DFT results

PBE predicts that the (100) orthorhombic Hf2Mo2CN surface (Cmmm) (3.5 Å thick layer) (remark: doubtful: it includes the strain energy of another functional's geometry) has a surface energy of 2.20 J/m2.

EAM (force field) predicts that a (11-20) slab of rhombohedral silver (Ag) (R-3m) (7.1 Å thick layer) has a surface energy of 1.08 J/m2. In the lab, Ag (Fm-3m) shows a mean surface energy of 1.14 J/m² (crystal-vapor).

PBEsol gives the (110) cubic Li3In surface (Fm-3m) (4.7 Å thick layer) (remark: doubtful: it includes the strain energy of another functional's geometry) a surface energy of 0.65 J/m2.

LDA predicts that the (11-20) trigonal AgGaSeTe surface (P3m1) (3.8 Å thick layer) (remark: doubtful: it includes the strain energy of another functional's geometry) has a surface energy of 0.05 J/m2.

PET-MAD-S 1.6 (machine-learned potential) gives the (110) tetragonal Zr2CN surface (P4/mmm) (13.8 Å thick layer) a surface energy of 1.61 J/m2.

r2SCAN+rVV10 predicts that the (010) monoclinic Ga2Al2P3As surface (Cm) (7.9 Å thick layer) (remark: doubtful: it includes the strain energy of another functional's geometry) has a surface energy of 1.04 J/m2.

r2SCAN gives the (001) surface of Cr (Im-3m) (9.8 Å film) (remark: doubtful: it includes the strain energy of another functional's geometry) a surface energy of 1.51 J/m2. Experimentally, Cr (Im-3m) has a mean surface energy of 2.3 J/m² (at the melting point).

optB86b-vdW predicts that the (010) orthorhombic PdNiSi2 surface (Pmn2_1) (21.5 Å thick layer) (remark: doubtful: it includes the strain energy of another functional's geometry) has a surface energy of 1.95 J/m2.

LDA gives the (11-20) EuGe2-type calcium disilicide surface (P-3m1) (7.8 Å thick layer) (remark: doubtful: it includes the strain energy of another functional's geometry) a surface energy of 1.10 J/m2.

r2SCAN+SOC gives the (100) monoclinic Mg3Zn2HgO6 surface (C2) (14.7 Å thick layer) (remark: doubtful: it includes the strain energy of another functional's geometry) a surface energy of 1.22 J/m2.

PET-OMat-S (machine-learned potential) gives the (100) tetragonal La2Ni2In surface (P4/mbm) (7.5 Å thick layer) a surface energy of 0.95 J/m2.

rev-vdW-DF2 gives the (11-20) surface of CoNiSi4 (R-3m) (9.4 Å film) (remark: doubtful: it includes the strain energy of another functional's geometry) a surface energy of 1.76 J/m2.

r2SCAN+D4 gives the (110) cubic LiAg2Cd surface (Fm-3m) (6.9 Å thick layer) (remark: doubtful: it includes the strain energy of another functional's geometry) a surface energy of 0.97 J/m2.

PBEsol gives a (001) slab of cubic rubidium fluoride (RbF) (Fm-3m) (8.2 Å thick layer) (remark: doubtful: it includes the strain energy of another functional's geometry) a surface energy of 0.21 J/m2.

rigid-ion Morse (force field) predicts that the (11-20) surface of ilmenite-type MgGeO3 (R-3) (4.9 Å film) has a surface energy of 1.82 J/m2.

WC predicts that a (10-10) slab of rhombohedral sodium indate (NaInO2) (R-3m) (4.7 Å thick layer) (remark: doubtful: it includes the strain energy of another functional's geometry) has a surface energy of 1.58 J/m2.

PBE predicts that the (110) surface of fcc Ir (Fm-3m) (6.8 Å film) has a surface energy of 2.90 J/m2.

LDA gives the (010) orthorhombic ordered MoAs0.5P0.5 surface (Pmc2_1) (12.8 Å thick layer) (remark: doubtful: it includes the strain energy of another functional's geometry) a surface energy of 2.60 J/m2.

PBE predicts that the (010) orthorhombic NbTiO4 surface (Cmmm) (6.8 Å thick layer) has a surface energy of 0.47 J/m2.

PBEsol predicts that the (311) surface of Cu (Fm-3m) (10.8 Å film) has a surface energy of 1.93 J/m2. In experiments on Cu (Fm-3m), the mean surface energy is 1.78 J/m².

PBE gives the (11-20) trigonal Ga2AlP3 surface (P3m1) (3.9 Å thick layer) a surface energy of 0.62 J/m2.

PBE predicts that the (10-10) surface of Mg5Au (R32) (6.2 Å film) has a surface energy of 0.70 J/m2.

MACE-MPA-0 (machine-learned potential) predicts that the (010) orthorhombic TiIrO4 surface (Cmmm) (12.9 Å thick layer) has a surface energy of 0.57 J/m2.

SevenNet-0 (machine-learned potential) gives the (110) tetragonal SrCu2Sb2 surface (P4/nmm) (6.8 Å thick layer) a surface energy of 0.46 J/m2.

PBE predicts that the (11-20) trigonal TaSiC2 surface (P3m1) (6.4 Å thick layer) (remark: doubtful: it includes the strain energy of another functional's geometry) has a surface energy of 1.99 J/m2.

optB88-vdW gives a (11-20) slab of gray antimony (Sb) (4.4 Å thick layer) (remark: doubtful: it includes the strain energy of another functional's geometry) a surface energy of 0.41 J/m2.

PBE predicts that a (110) slab of cubic calcium hydride fluoride (CaHF) (F-43m) (5.8 Å thick layer) has a surface energy of 0.57 J/m2.

PET-OMAD-S (machine-learned potential) gives the (100) surface of InGa2PAs2 (Imm2) (8.1 Å film) a surface energy of 0.65 J/m2.

SevenNet-0 (machine-learned potential) gives a (110) slab of orthorhombic tridymite (silica) (C222_1) (4.4 Å thick layer) a surface energy of 0.54 J/m2. Experiment gives SiO2 (phase not stated) a mean surface energy of 0.2577 J/m² (powder, filler surface in air, sum of dispersion and polar components, gravimetric wetting measurement).

optB88-vdW gives the (100) surface of VIr3 (I4/mmm) (9.5 Å film) (remark: doubtful: it includes the strain energy of another functional's geometry) a surface energy of 3.55 J/m2.

SevenNet-0 (machine-learned potential) gives the (110) chalcopyrite-type zinc silicon phosphide surface (17.2 Å thick layer) a surface energy of 0.63 J/m2.

LDA predicts that the (11-20) trigonal SnGe2SeTe2 surface (P3m1) (4.1 Å thick layer) has a surface energy of 0.37 J/m2.